First-principles data

With EAM (force field), we obtain for a (001) slab of Ta6Mo in C2/m (thickness t = 7.2 Å) a surface energy of 2.43 J/m2. Calculations on a (001) slab of SrMgO2 in Pnma (thickness t = 5.4 Å) with rigid-ion Morse (force field) yield a surface energy of 1.07 J/m2. With PET-OMat-S (machine-learned potential), we obtain for a (11-20) slab of ordered In0.75Ga0.25P in R3m (thickness t = 6.1 Å) a surface energy of 0.62 J/m2. Calculations on a (101) slab of L10 iron platinum in P4/mmm (thickness t = 6.5 Å) with PBE (remark: doubtful: it includes the strain energy of another functional's geometry) yield a surface energy of 1.93 J/m2. With revTPSS, we obtain for a (11-20) slab of ordered In0.5Al0.5Sb in R3m (thickness t = 9.1 Å) (remark: doubtful: it includes the strain energy of another functional's geometry) a surface energy of 0.43 J/m2. Calculations on the (110) surface of Mg2Zn in C2/c (8.6 Å film) with PBE yield a surface energy of 0.81 J/m2. With vdW-DF2, we obtain for a (100) slab of monoclinic tungsten diphosphide (thickness t = 14.8 Å) (remark: doubtful: it includes the strain energy of another functional's geometry) a surface energy of 1.14 J/m2. With PET-OMat-S (machine-learned potential), we obtain for a (11-20) slab of TiS (titanium monosulfide) in P-6m2 (thickness t = 8.1 Å) a surface energy of 1.42 J/m2. Calculations on a (001) slab of ordered Zr0.2Ti0.8N in Immm (thickness t = 7.6 Å) with MACE-MPA-0 (machine-learned potential) yield a surface energy of 2.43 J/m2. With PBEsol, we obtain for a (11-20) slab of theta-tantalum nitride (thickness t = 10.2 Å) a surface energy of 3.46 J/m2. In the lab, ZrO2 (phase not stated) shows a mean surface energy of 0.6 J/m². Calculations on a (100) slab of ferroelectric orthorhombic zirconia (thickness t = 5.3 Å) with PET-OMAD-S (machine-learned potential) yield a surface energy of 1.25 J/m2. With PBE, we obtain for a (0001) slab of CrSi2-type tantalum digermanide (thickness t = 6.8 Å) a surface energy of 1.73 J/m2. Calculations on a (11-20) slab of Sn2CSi in P3m1 (thickness t = 5.9 Å) with SevenNet-l3i5 (machine-learned potential) yield a surface energy of 0.66 J/m2. Calculations on a (110) slab of InAlGaAs3 in C222_1 (thickness t = 11.0 Å) with PBEsol yield a surface energy of 1.14 J/m2. With PET-OMat-S (machine-learned potential), we obtain for the (110) surface of MnIrB4 in Pmm2 (4.8 Å film) a surface energy of 1.75 J/m2. With r²SCAN, we obtain for a (010) slab of monoclinic lithium metaborate (thickness t = 6.6 Å) a surface energy of 0.70 J/m2.